## clean (111) surface of iridium, surface Ir atom (bonded to 9 Ir, and to Cl of the adsorbate; 0.1 Å above the adsorbate-free surface's top heavy atom; one of 2 alike) beside intact adsorbed InCl3, adsorption density 0.98 nm⁻²
r2SCAN+rVV10 results
remark: at best metastable, as a reacted form is lower
d_min(Ir–Ir): 2.69 Å
Ir-Ir bond length (max): 2.78 Å
surface–adsorbate Ir–Cl bond length: 2.41 Å